First-principles data

r²SCAN+rVV10 run on polar orthorhombic Hf0.5Zr0.5O2 (space group 29) with cation-site Ca at 3.12% and compensating O vacancies on 1.56% of the O sublattice, (111) film at -3% biaxial strain, one quasi-random Zr16Hf15CaO63 cell, single domain, axis 1 the long one and 3 along the polarization as counted from fluorite finished: clamped-ion piezoelectric constant e33 = 0.60 C/m², internal-strain part of the piezoelectric constant e33 = -3.04 C/m², clamped-ion elastic constant C33 = 466 GPa
r²SCAN+rVV10 run on antimony-doped wurtzite GaN (8.33% of cation sites), stress-free, one quasi-random Ga44Sb4N48 cell, single domain finished: clamped-ion piezoelectric constant e33 = -0.95 C/m², internal-strain part of the piezoelectric constant e33 = 1.11 C/m², clamped-ion elastic constant C33 = 421 GPa
r²SCAN+rVV10 run on scandium-doped wurtzite GaN (41.7% of cation sites), (0001) film at -3% biaxial strain, one quasi-random Ga28Sc20N48 cell, single domain finished: clamped-ion piezoelectric constant e33 = -1.05 C/m², internal-strain part of the piezoelectric constant e33 = 1.97 C/m², clamped-ion elastic constant C33 = 375 GPa
r²SCAN+rVV10 run on polar orthorhombic HfO2 (space group 29) with cation-site Co at 9.38% and compensating O vacancies on 4.69% of the O sublattice, stress-free, one quasi-random Hf29Co3O61 cell, single domain, axis 1 the long one and 3 along the polarization as counted from fluorite finished: clamped-ion piezoelectric constant e33 = 0.52 C/m², internal-strain part of the piezoelectric constant e33 = -1.50 C/m², clamped-ion elastic constant C33 = 439 GPa
r²SCAN+rVV10 run on Sc/F co-substituted polar orthorhombic HfO2, Sc at 12.5% of the cation sublattice and F at 6.25% of the anion sublattice, stress-free, one quasi-random Hf28Sc4O60F4 cell, single domain, axis 1 the long one and 3 along the polarization as counted from fluorite finished: clamped-ion piezoelectric constant e33 = 0.56 C/m², internal-strain part of the piezoelectric constant e33 = -1.74 C/m², clamped-ion elastic constant C33 = 437 GPa
r²SCAN+rVV10 run on polar orthorhombic (Pca21) ZrO2 with Sn on 6.25% of the cation sites and uncompensated vacancies on 3.12% of the O sites, stress-free, one quasi-random Zr30Sn2O62 cell, single domain, axis 1 the long one and 3 along the polarization as counted from fluorite finished: clamped-ion piezoelectric constant e33 = 0.68 C/m², internal-strain part of the piezoelectric constant e33 = -2.06 C/m², clamped-ion elastic constant C33 = 403 GPa
r²SCAN+rVV10 run on wurtzite AlN doped with Hf (6.25% of cation sites), charge-compensated by cation vacancies (2.08% of cation sites), (0001) film at -1% biaxial strain, one quasi-random Al44Hf3N48 cell, single domain finished: clamped-ion piezoelectric constant e33 = -0.50 C/m², internal-strain part of the piezoelectric constant e33 = 1.99 C/m², clamped-ion elastic constant C33 = 474 GPa
r²SCAN+rVV10 run on polar orthorhombic (Pca21) ZrO2 with Ga on 3.12% of the cation sites and Nb on 3.12% of the cation sites, stress-free, one quasi-random Zr30GaNbO64 cell, single domain, axis 1 the long one and 3 along the polarization as counted from fluorite finished: clamped-ion piezoelectric constant e33 = 0.65 C/m², internal-strain part of the piezoelectric constant e33 = -2.46 C/m², clamped-ion elastic constant C33 = 428 GPa
r²SCAN+rVV10 run on zinc-doped wurtzite BeO (4.17% of cation sites), stress-free, one quasi-random Be46Zn2O48 cell, single domain finished: clamped-ion piezoelectric constant e33 = -0.59 C/m², internal-strain part of the piezoelectric constant e33 = 0.93 C/m², clamped-ion elastic constant C33 = 514 GPa
r²SCAN+rVV10 run on polar orthorhombic Hf0.5Zr0.5O2 (space group 29) with cation-site Er at 6.25% and compensating O vacancies on 1.56% of the O sublattice, (111) film at +2% biaxial strain, one quasi-random Hf15Zr15Er2O63 cell, single domain, axis 1 the long one and 3 along the polarization as counted from fluorite finished: clamped-ion piezoelectric constant e33 = 0.57 C/m², internal-strain part of the piezoelectric constant e33 = -1.87 C/m², clamped-ion elastic constant C33 = 414 GPa
r²SCAN+rVV10 run on polar orthorhombic Hf0.5Zr0.5O2 (space group 29) with cation-site Bi at 12.5% and compensating O vacancies on 3.12% of the O sublattice, stress-free, one quasi-random Hf14Zr14Bi4O62 cell, single domain, axis 1 the long one and 3 along the polarization as counted from fluorite finished: clamped-ion piezoelectric constant e33 = 0.63 C/m², internal-strain part of the piezoelectric constant e33 = -2.31 C/m², clamped-ion elastic constant C33 = 403 GPa
r²SCAN+rVV10 run on Y-doped ferroelectric orthorhombic HfO2 (Pca2_1, 12.5% of cation sites) with charge-compensating vacancies on 3.12% of the O sites and the dopants successively filling adjacent cation planes perpendicular to the a axis, stress-free, Hf28Y4O62 cell, single domain, axis 1 the long one and 3 along the polarization as counted from fluorite finished: clamped-ion piezoelectric constant e33 = 0.50 C/m², internal-strain part of the piezoelectric constant e33 = -1.70 C/m², clamped-ion elastic constant C33 = 436 GPa